Within optB88-vdW//rev-vdW-DF2, the surface reaction C₂H₅* → CH₃* + CH₂* on C54 TiSi₂(131) (Si/Ti termination, a < b < c setting) (remark: the same calculation in rev-vdW-DF2 missed its lab check) is found to have an activation barrier from the adsorbed reactant of 1.12 eV. An O atom (bonded to 1 In and 2 Ga; 3.89 Å from the defect) at interstitial H (charge +1; as a hydroxyl; nearest metals Zn at 2.2 Å, Zn at 2.6 Å, Ga at 2.7 Å, Ga at 2.8 Å and In at 2.9 Å) in amorphous indium gallium zinc oxide with an atomic ratio of In:Ga:Zn = 1:2:1 was studied in LAK on r2SCAN geometries (remark: such values missed their lab check; a learned potential made the glass), where its quadrupole coupling C_Q of ¹⁷O equals 5.59 MHz. gaseous Rh(C5Me5)(CO)2 (name: dicarbonyl(pentamethylcyclopentadienyl)rhodium) was studied in binary-encounter-Bethe (BEB) theory on G0W0 levels//ωB97X-D3(BJ) (remark: not checked against measurements), where its peak total electron-impact ionization cross section equals 39.2 Å² and its electron energy at the peak of the ionization cross section equals 76 eV. A Ga atom (bonded to 4 O; 3.66 Å from the defect) at interstitial H (charge +1; as a hydroxyl; nearest metals Zn at 2.3 Å, Ga at 2.3 Å, Zn at 2.4 Å, Ga at 2.6 Å and Ga at 2.6 Å) in amorphous Ga-Zn oxide (Ga:Zn = 1:1) was studied in r2SCAN (remark: not checked against measurements; a learned potential made the glass; without the cell's charged background, about 0.2 eV higher per unit of positive charge; with the core hole its sign may differ), where its initial-state Ga 1s binding-energy shift (relative to its element's mean in the defect-free film) equals 0.28 eV and its initial-state Ga 1s binding-energy shift (relative to the same atom without the defect) equals 0.14 eV. A gain peak (mostly the O-H stretch of hydrogen-bonded OH bonded to Si; the higher in wavenumber of 2 such) in the infrared difference spectrum (after less before, reacting groups only, field normal to the surface, 20 cm-1 line width) of the step O-H* + Hf(OiPr)4 → O-Hf(OiPr)3* + iPrOH on OH-terminated α-cristobalite SiO₂(101) with 4.9 single Si-OH groups per nm² (1.6 nm² surface cell) was studied in r2SCAN+rVV10 (remark: such values missed their lab check in r2SCAN+rVV10; the product may have lower forms), where its harmonic wavenumber equals 3475 cm-1. The ligand transfer F* + Al(CH3)3 → CH3* + AlF(CH3)2, which hands CH3 to a top Hf atom (originally bonded to 5 F and 3 O; already with 1 CH3 in place of as many F) on fluorinated monoclinic HfO2(-111), with 18.3 F per nm² (1.31 nm² cell) was studied in r2SCAN+rVV10 (remark: the starting surface has a lower form; the surface is metastable, as it has a lower form), where its Bader charge of the reacting F atom at the transition state equals -0.83 e, its Bader charge of the reacting Al atom at the transition state equals 2.40 e and its Bader charge of the reacting C atom at the transition state equals -0.75 e. The etch step (*Si)SiCl3 + *Si-Cl → *Si-*Si + SiCl4(g), where the two that stay were already bonded before the step (SiCl4 leaving, with a neighbour's Cl; once the site has reacted with 2 Cl2; Ge in place of one of the site's Si neighbours) on dimer-reconstructed Si(100)-(2×1) surface with each dimer atom capped by one Cl (1.18 nm² supercell) was studied in r2SCAN+rVV10 (remark: this method missed its lab check on barriers; includes the strain of a crowded layer; other bonds change too), where its activation barrier (from an intermediate) equals 0.63 eV and its reverse barrier (from the adsorbed products) equals 1.56 eV. the gas-phase ion-pair formation e⁻ + AlH2(NMe2) → AlH2⁻ + NMe2⁺ (rearranged) + e⁻ was studied in PBE0-D3(BJ)//ωB97X-D3(BJ) (remark: not checked against measurements), where its thermochemical threshold energy at 0 K equals 8.74 eV. Ni substituting for one Al atom at a depth of 5.7 Å in Al-terminated NiAl(100) was studied in rev-vdW-DF2, where its height of Ni above the clean surface's top atoms equals -5.72 Å, its displacement of Ni from the lattice site equals 0.01 Å, its distance from Ni to the nearest Ni equals 2.50 Å, its distance from Ni to the nearest Al equals 2.77 Å, its Bader charge of Ni equals -0.21 e and its largest displacement of a host atom equals 0.10 Å. The Al–C complex (Al_C–Cᵢ) in diamond (C) (Q = -2, S = 1/2, point group ~Cs) was studied in HSE06, where its net spin on all the Al atoms equals 0.00 electrons and its net spin on all the C atoms equals 1.00 electrons. Within r2SCAN, an In atom (bonded to 5 O; 3.08 Å from the defect) at an O vacancy holding one H (charge -1; as H on metal; the missing O was bonded to 2 In and 2 Ga; nearest metals Ga at 1.8 Å, In at 2.4 Å, Ga at 2.5 Å, In at 3.1 Å and In at 3.3 Å) in amorphous indium gallium zinc oxide with an atomic ratio of In:Ga:Zn = 2:3:1 (remark: such values missed their lab check, which had only other elements; a learned potential made the glass; it may ionize in a larger cell; metals trap two of the electrons, and in HSE06 such forms are almost never as stable as charge +1) is found to have a quadrupole coupling C_Q of ¹¹⁵In of 329 MHz and a field-gradient asymmetry η of 0.08. Within r2SCAN with HSE06 band edges, the Ar interstitial (Arᵢ) in B₄C (Cm, No. 8) (remark: the carriers may be the host's own; a lower state may be missing; the guest may have taken a host atom's site; such peaks were too low in GaN) is found to have an emission peak if radiative (electron capture at charge +2) of 1.71 eV. Within HISS, a Si vacancy near the SiO₂/Si₀.₇₅Ge₀.₂₅(110) interface (Si₀.₇₅Ge₀.₂₅ strained to Si) (d_int = 0.8 Å in Si₀.₇₅Ge₀.₂₅ (interface #2), 1NN shell: 1 O, 3 Si) (remark: one site in one model; one charge is only metastable; includes a wider rearrangement of the stack; its rebonding leaves an atom further out short of a bond; not converged with the cell's size; the same calculation in HSE06 missed its lab check) is found to have a transition level above valence band of Si0.75Ge0.25 (+2/+1) of -0.39 eV, a transition level above valence band of Si0.75Ge0.25 (+2/0) of -0.52 eV and a transition level above valence band of Si0.75Ge0.25 (+1/0) of -0.65 eV. An ordered alloy with Sb on 1 of 16 W sites in W (Im3̄m, No. 229) (uncharged W₁₅Sb ordered cell, symmetry Pm-3m) was studied in r2SCAN (remark: good to about 1 Å³), where its volume change per Sb atom (from the pure host) equals 3.0 Å³. CHCHCCCH* → C₂H₂* + CHCC* on Co/Si-terminated CoSi₂(110) was studied in rev-vdW-DF2, where its C-C distance in the transition state (breaking bond) equals 2.20 Å, its magnitude of the transition state's imaginary frequency (rigid slab) equals 68 cm-1, its net Bader charge on the adsorbate in the transition state equals -3.08 e and its zero-point correction to the forward barrier equals -0.09 eV. Within r2SCAN, oxygen vacancy near the a-ZrO₂/a-SiO₂ interface (site in the amorphous ZrO₂ film, 4.7 Å off interface 2, CN = 2 (Zr)) (remark: one site in one model; a metastable level in HSE06; the glass itself may hold the carrier; includes a wider rearrangement of the stack; not converged with the cell's size; an unsure charge correction; a lower structure may be missing; the same calculation in HSE06 missed its lab check) is found to have a transition level above valence band of amorphous ZrO2 (+2/+1) of 3.86 eV. a near-interface V_S–N defect in an a-Al₂O₃/ML MoS₂ stack (defect depth 1.5 Å from interface 1, host monolayer MoS₂) was studied in HSE06+D3(BJ) (remark: one site in one model), where its net spin moment (charge state +1) equals 0.00 μB, its length of the N atom's shortest bond, to Mo (charge state +1) equals 1.962 Å and its intrinsic atomic orbital (IAO) charge of the N atom (charge state +1) equals -0.57 e. Within LAK on r2SCAN geometries, an In atom (bonded to 4 O; 3.06 Å from the defect) at an O vacancy holding one H (charge -1; as H on metal; the missing O was bonded to 4 Zn; nearest metals Zn at 1.6 Å, Zn at 1.8 Å, Zn at 1.8 Å, Zn at 2.3 Å and Zn at 3.1 Å) in amorphous indium gallium zinc oxide with an atomic ratio of In:Ga:Zn = 1:3:6 (remark: such values missed their lab check, which had only other elements; a learned potential made the glass; metals trap two of the electrons, and in HSE06 such forms are almost never as stable as charge +1) is found to have a quadrupole coupling C_Q of ¹¹⁵In of 164 MHz. Te on O's site in bixbyite In2O3 (Ia-3) (net spin 1 μB at charge +3 and 0 μB at charge +2, in a metastable form at charge +3) was studied in r2SCAN (remark: it has rearranged away from the named sites; one charge is never the lowest (negative U); such barriers missed their lab check, and real ones can be far lower), where its classical capture barrier from the configuration-coordinate curves (electron capture at charge +3) equals 0.17 eV. F on O's site next to F on O's site in cubic Y2O3 (Ia-3) (charge -1, spin 1/2, about C1 symmetry, nucleus: Y with 6 O at 2.25 to 2.37 Å, 3.67 Å from the atom with the most spin) was studied in PBEsol on HSE06 geometries (remark: hardly checked against measurements for such a metal; the orbital term is left out, and may be large; the isotropic part lacks core polarization), where its isotropic ⁸⁹Y hyperfine coupling a equals -18.4 MHz and its axial ⁸⁹Y hyperfine coupling b (A∥ = a + 2b) equals -2.76 MHz. Within transition-state theory with Eckart tunneling on r2SCAN-D4//ωB97X-D3(BJ), the gas-phase reaction Hf(CH3O)(MeCp)2(CH3) + HOSiH2OSiH2OH → Hf(OSiH2OSiH2OH)(MeCp)2(CH3) + CH3OH (path: proton relay through the neighboring OH; second reactant: a molecular model of a pair of neighbouring silanols; surface modeled: silica) (remark: not checked against measurements; the direct proton transfer may be lower; overstated, as the saddle lies below the reactants) is found to have a log10 of the rate constant in cm³ molecule⁻¹ s⁻¹ (100 °C, high-pressure limit) of -17.9, a log10 of the rate constant in cm³ molecule⁻¹ s⁻¹ (200 °C, high-pressure limit) of -18.1, a log10 of the rate constant in cm³ molecule⁻¹ s⁻¹ (300 °C, high-pressure limit) of -18.2 and a log10 of the rate constant in cm³ molecule⁻¹ s⁻¹ (400 °C, high-pressure limit) of -18.3. Within r2SCAN on r2SCAN+rVV10 geometries, an F atom (bonded to C, and to Ti of the surface) of intact adsorbed CHF3 on bare anatase-phase TiO₂ (101) substrate (0.86 nm⁻² coverage) is found to have a Bader charge of F (ground state) of -0.68 e, a Bader charge of F (with the core hole, counting its charge) of 0.04 e and an adsorbate's gain of Bader electrons with the core hole (which overstates the charge transfer) of 0.07. Within HISS, an O vacancy defect near the interface of an amorphous SiO₂ film with a β-Ga₂O₃(010) substrate (site with 3 Ga nearest neighbours, 3.7 Å into β-Ga₂O₃ from interface 1) (remark: one site in one model; the same calculation in HSE06 missed its lab check) is found to have a transition level above valence band of β-Ga2O3 (+2/0) of 3.86 eV. SiCl₃N(C(CH₃)(NCH₃))(CH₃)(ads) → Me-amd(ads) + SiCl₃(ads) on NiSi(010) with Ni/Si termination (axes b < a < c) (Me-amd: N,N'-dimethylacetamidinate) was studied in harmonic transition-state theory on RPBE//rev-vdW-DF2 (remark: may include a sideways shift of the top layer, which this method favours; the saddle is mainly another motion than the bond's breaking), where its log10 of the reaction probability per collision from the gas (300 °C) equals -20.5.